Calculated properties

HfZrO4 (Pc), La on Zr's site next to W on Hf's site, an ordered alloy by DFT-HSE06 (remark: La_Zr–W_Hf(-7) may not be converged; some electrons of La_Zr–W_Hf(-7) may be the host's own; the host may rearrange around La_Zr–W_Hf(-7); some electrons of W_Hf(-6) may be the host's own; W_Hf(-6) may not be converged; the host may rearrange around W_Hf(-6)) → pair binding energy for Fermi energy at the conduction band edge (isolated defects minus complex) -0.25 eV
palmierite-type barium orthovanadate, (01-12) face, terminated by O over Ba by DFT-r2SCAN → computed E_gap at the surface 3.60 eV
ZrTi7N8 (Fm-3m, #225), (110) face, terminated by half a layer of Ti4N4 over ZrTi3N4 by DFT-r2SCAN → surface energy σ 2.9 J/m2
2H-tungsten(IV) sulfide, complex of an O-on-S substitution and a Mo-on-W substitution by DFT-r2SCAN → pair binding energy for Mo_W[0] + O_S[0] → (Mo_W–O_S)[0] (isolated defects minus complex) -0.04 eV
RuP3O9 (P-1, #2), (01-1) face, terminated by O over P by DFT-r2SCAN → unoccupied surface-state depth (E_c − E_ss) 0.67 eV, direction-averaged surface stress (tensile positive) 0.5 N/m
baddeleyite (zirconium(IV) oxide), complex of a Sr-on-Zr substitution and a La-on-Zr substitution by DFT-r2SCAN → metastable triple acceptor level (2-/3-) above E_v 0.64 eV
Ga2TeSe4 (I4/m, #87), (100) face, terminated by 2 Se over Ga2Te by r²SCAN+rVV10 → surface energy σ 0.4 J/m2
MgZnSe2 (R3m, #160), F-on-Se substitution, 3a site (0, 0, 0.62), most favorable growth conditions for the defect by r²SCAN+rVV10 with HSE06 band edges (remark: further charges may be stable) → formation energy E_f of the defect with charge +1 for a Fermi level at the top of the valence band -0.41 eV, formation energy E_f of the defect with charge 0 for a Fermi level at the top of the valence band 2.12 eV, formation energy E_f of the defect with charge -1 for a Fermi level at the top of the valence band 4.48 eV
AgMg2InS4 (I-42m, #121), antisite Mg on the In sublattice by r²SCAN with HSE06 band edges → N_unpaired (q = +1) 0.00, N_unpaired (q = 0) 1, N_unpaired (q = -1) 0.00
Gd2W4O15 (P21/c, #14), (001) face, terminated by O over Gd and O, from the bulk band edges by DFT-r2SCAN → ionization potential 6.3 eV
Sr3W2N6 (I4/mmm), (001) surface, ending in N over Sr by DFT-r2SCAN → work function φ 2.1 eV
fct iron platinum, dilute solid solution of ruthenium by DFT-r2SCAN (remark: it replaces Fe; with a chemical potential of -0.43 eV for the replaced atom) → solution enthalpy referenced to the pure solute element 0.42 eV
CaLa5Y6 (C2/m), (110) surface, ending in Ca over Y by DFT-r2SCAN → work function φ 2.8 eV
MgO (Fm-3m), interstitial Ag by r²SCAN with HSE06 band edges → ZPL (e⁻ capture at q = +2) 5.39 eV, reorganisation energy λ for electron capture by a centre of charge +2 1.13 eV, average phonon energy for electron capture in charge state +2 69 meV, classical activation energy for non-radiative electron capture by a centre of charge +2 4.00 eV, luminescence peak if a centre of charge +2 captures an electron radiatively 4.26 eV, 300 K emission peak width (FWHM) for capture of a CBM electron by the +2 charge state 0.71 eV
bixbyite In2O3 (Ia-3), Ti on In's site next to a vacancy of O by PBE0 → metastable double donor level (2+/+) above E_v 2.65 eV
BaYCuTe3 (Cmcm), (011) surface, ending in Cu over Te by r²SCAN+rVV10 → shift of the outer Cu atoms toward the vacuum, relative to the slab midplane -0.60 Å
BaRh (P63/mmc, #194) by r²SCAN+rVV10 → energy per unit area required to peel a layer from the bulk 28.5 meV/Å^2, energy per atom required to isolate a layer from the bulk 119 meV atom⁻¹, N(E_F) of the monolayer 1.03 per eV per atom, single-layer work function Φ 2.29 eV, net magnetic moment of the monolayer 0.33 μB per formula unit
A15 triniobium germanide (Pm-3n, #223), dilute solid solution of phosphorus by DFT-r2SCAN (remark: it replaces Ge; with a chemical potential of -1.53 eV for the replaced atom) → solution enthalpy referenced to the pure solute element -2.20 eV
AgHg2BS4 (Pmn21, #31), (110) face, terminated by Ag over S by DFT-r2SCAN → direction-averaged surface stress (tensile positive) -0.2 N/m
Ag3NiBr8 (C2/m, #12) by r²SCAN+U+rVV10 → heat of formation -0.4 eV/atom
Y0.7Sc1.3Si2O7 (C2/m, #12), disordered solid solution by DFT-r2SCAN (remark: The cell didn't keep the structure that is given, since the atoms of one kind of site moved 0.12 Å together, so its values are those of a distorted form) → mixing enthalpy ΔH_mix 5.5 meV atom⁻¹, regular solution parameter Ω 0.133 eV per shared site, ρ 3.64 g/cc, (V − V_Vegard)/V_Vegard -0.4 %
Sc3Zr2Co2 (C2/m, #12), (001) face, terminated by Sc over Co by DFT-r2SCAN → magnetic moment within the atomic spheres of the uppermost Co atoms 0.14 μB
α-La2W2O9, Zr-on-La substitution, site multiplicity 2, Wyckoff letter i, coordinates 0.34, 0.85, 0.74 by r²SCAN with HSE06 band edges (remark: further charges may be stable) → 300 K emission peak width (FWHM) for capture of a VBM hole by the 0 charge state 0.66 eV
Ba2GeSb4S10 (P42/mbc) by r²SCAN+rVV10 with HSE06 band edges → p-type doping limit above the VBM 0.32 eV, n-type doping limit below the CBM 0.42 eV